Formula  Symmetry  Theory  Remark  Result
ordered Cd0.2Zn0.8Se0.8S0.2  #44  r2SCAN + SOC  -  equilibrium electron-hole pair density of the undoped crystal at 900 K 7.9e+14 per cm³
HgCd2O3  #44  r2SCAN + SOC  The undoped crystal's own electrons and holes change the coefficient by 10 μV/K or more up to 10²⁰ per cm³ at 300 K, up to 10²⁰ at 600 K and up to 10²¹ at 900 K, and the second set's often at heavier doping and lower temperature too. Those values, of which some even have their sign reversed, hang on the gap, and on giving electrons and holes the same relaxation time. r2SCAN usually makes a gap too narrow. HSE06 gives these bands a gap of 0.29 eV  equilibrium electron-hole pair density of the undoped crystal at room temperature 9.7e+18 per cm³; equilibrium electron-hole pair density of the undoped crystal at 600 K 3.8e+19 per cm³; equilibrium electron-hole pair density of the undoped crystal at 900 K 7.8e+19 per cm³
Ba5As2O2  #46  HSE06 + SOC  -  equilibrium electron-hole pair density of the undoped crystal at 900 K 2.7e+15 per cm³
Rh6Sn5B2  #189  r2SCAN + SOC  The undoped crystal's own electrons and holes change the coefficient by 10 μV/K or more up to 10²¹ per cm³ at 300 K, up to 10²¹ at 600 K and up to 10²¹ at 900 K, and the second set's often at heavier doping and lower temperature too. Those values hang on the overlap, and on giving electrons and holes the same relaxation time. r2SCAN can close a real gap. HSE06 gives these bands no gap  equilibrium electron-hole pair density of the undoped crystal at room temperature 1.6e+21 per cm³; equilibrium electron-hole pair density of the undoped crystal at 600 K 1.6e+21 per cm³; equilibrium electron-hole pair density of the undoped crystal at 900 K 1.8e+21 per cm³
DyCuOSe  #129  r2SCAN + SOC  -  equilibrium electron-hole pair density of the undoped crystal at 900 K 2e+15 per cm³
C7H4N3OTl  P-1  r2SCAN + SOC  The holes are so heavy that they may hop rather than move in bands, which the calculation assumes  equilibrium electron-hole pair density of the undoped crystal at 900 K 3.6e+15 per cm³
SrPtSi  #198  r2SCAN + SOC  The undoped crystal's own electrons and holes change the coefficient by 10 μV/K or more up to 10²¹ per cm³ at 300 K, up to 10²¹ at 600 K and up to 10²¹ at 900 K, and the second set's often at heavier doping and lower temperature too. Those values hang on the overlap, and on giving electrons and holes the same relaxation time. HSE06 gives these bands no gap  equilibrium electron-hole pair density of the undoped crystal at room temperature 1.2e+21 per cm³; equilibrium electron-hole pair density of the undoped crystal at 600 K 1.2e+21 per cm³; equilibrium electron-hole pair density of the undoped crystal at 900 K 1.2e+21 per cm³
Hg3SeS2  Cc  r2SCAN + SOC  The undoped crystal's own electrons and holes change the coefficient by 10 μV/K or more up to 10¹⁹ per cm³ at 300 K, up to 10²⁰ at 600 K and up to 10²⁰ at 900 K, and the second set's often at heavier doping and lower temperature too. Those values, of which some even have their sign reversed, hang on the overlap, and on giving electrons and holes the same relaxation time. r2SCAN can close a real gap  equilibrium electron-hole pair density of the undoped crystal at room temperature 2.4e+18 per cm³; equilibrium electron-hole pair density of the undoped crystal at 600 K 8.1e+18 per cm³; equilibrium electron-hole pair density of the undoped crystal at 900 K 1.8e+19 per cm³
Tl2Pt2O7 pyrochlore  -  HSE06 + SOC  -  equilibrium electron-hole pair density of the undoped crystal at 900 K 1.9e+15 per cm³
Ba2Cu2HfS5  #12  HSE06 + SOC  -  equilibrium electron-hole pair density of the undoped crystal at 600 K 1.9e+15 per cm³; equilibrium electron-hole pair density of the undoped crystal at 900 K 1.3e+17 per cm³
AsTeSe2  #1  r2SCAN + SOC  The undoped crystal's own electrons and holes change the coefficient by 10 μV/K or more up to 10¹⁸ per cm³ at 900 K, and the second set's often at heavier doping and lower temperature too. Those values hang on the gap, and on giving electrons and holes the same relaxation time. r2SCAN usually makes a gap too narrow. HSE06 gives these bands a gap of 1.35 eV  equilibrium electron-hole pair density of the undoped crystal at 600 K 1e+16 per cm³; equilibrium electron-hole pair density of the undoped crystal at 900 K 4.8e+17 per cm³
PdSb2 (palladium diantimonide)  #205  r2SCAN + SOC  The undoped crystal's own electrons and holes change the coefficient by 10 μV/K or more up to 10²¹ per cm³ at 300 K, up to 10²¹ at 600 K and up to 10²¹ at 900 K, and the second set's often at heavier doping and lower temperature too. Those values hang on the overlap, and on giving electrons and holes the same relaxation time. HSE06 gives these bands no gap  equilibrium electron-hole pair density of the undoped crystal at room temperature 7.8e+20 per cm³; equilibrium electron-hole pair density of the undoped crystal at 600 K 8.6e+20 per cm³; equilibrium electron-hole pair density of the undoped crystal at 900 K 9.9e+20 per cm³